First-principles data

compound  symmetry  system  functional  remark  result
AlB2-type TiB2  P6/mmm  B 1s core level  HSE  -  E_B referred to the Fermi level 187.79 eV
ammonium lanthanum sulfate  P21/m  mobile electrons  r²SCAN + spin-orbit coupling  The electrons are so heavy that they may hop rather than move in bands, which the calculation assumes  900 K Seebeck coefficient when doped to 1e+18 carriers per cubic centimeter -900 μV K⁻¹; 900 K Seebeck coefficient when doped to 1e+19 carriers per cubic centimeter -702 μV K⁻¹; 900 K Seebeck coefficient when doped to 1e+20 carriers per cubic centimeter -503 μV K⁻¹; 900 K Seebeck coefficient when doped to 1e+21 carriers per cubic centimeter -304 μV K⁻¹
SrFe3(P2O7)2  P21/c  -  r²SCAN+U  -  calculated band gap 3.35 eV
BaRh2B2  I4/mmm  p-type conduction  r²SCAN + spin-orbit coupling  The undoped crystal's own electrons and holes change the coefficient by 10 μV/K or more up to 10²¹ per cm³ at 300 K, up to 10²¹ at 600 K and up to 10²¹ at 900 K, and the second set's often at heavier doping and lower temperature too. Those values hang on the overlap, and on giving electrons and holes the same relaxation time. r2SCAN can close a real gap  300 K Seebeck coefficient when doped to 1e+18 carriers per cubic centimeter 14 μV K⁻¹; 300 K Seebeck coefficient when doped to 1e+19 carriers per cubic centimeter 14 μV K⁻¹; 300 K Seebeck coefficient when doped to 1e+20 carriers per cubic centimeter 14 μV K⁻¹; 300 K Seebeck coefficient when doped to 1e+21 carriers per cubic centimeter 11 μV K⁻¹
Ba2AgSb  Fm-3m  -  r²SCAN+rVV10 and r²SCAN  -  electron Fröhlich coupling constant 0.253; polaronic binding energy of a conduction electron 3.8 meV; electron polaron mass 0.19 m0; hole Fröhlich coupling constant 0.250; E_b (hole polaron) 3.8 meV; hole polaron effective mass 0.23 m0
NiPd3S4  P42/m  p-type conduction  r²SCAN + spin-orbit coupling  The undoped crystal's own electrons and holes change the coefficient by 10 μV/K or more up to 10¹⁸ per cm³ at 300 K, up to 10²⁰ at 600 K and up to 10²¹ at 900 K, and the second set's often at heavier doping and lower temperature too. Those values, of which some even have their sign reversed, hang on the gap, and on giving electrons and holes the same relaxation time. r2SCAN usually makes a gap too narrow. HSE06 gives these bands a gap of 1.06 eV  900 K Seebeck coefficient when doped to 1e+18 carriers per cubic centimeter -195 μV K⁻¹; 900 K Seebeck coefficient when doped to 1e+19 carriers per cubic centimeter -192 μV K⁻¹; 900 K Seebeck coefficient when doped to 1e+20 carriers per cubic centimeter -125 μV K⁻¹; 900 K Seebeck coefficient when doped to 1e+21 carriers per cubic centimeter 193 μV K⁻¹
BaSrNF  R3m  -  r²SCAN  -  powder SHG coefficient 43.1 pm/V; d_max for E(2ω) ∥ E(ω) 65.2 pm/V; Miller's delta 0.765 pm/V
BiZrO4  P-1  mobile electrons  r²SCAN + spin-orbit coupling  -  600 K Seebeck coefficient when doped to 1e+18 carriers per cubic centimeter -602 μV K⁻¹; 600 K Seebeck coefficient when doped to 1e+19 carriers per cubic centimeter -404 μV K⁻¹; 600 K Seebeck coefficient when doped to 1e+20 carriers per cubic centimeter -213 μV K⁻¹; 600 K Seebeck coefficient when doped to 1e+21 carriers per cubic centimeter -60 μV K⁻¹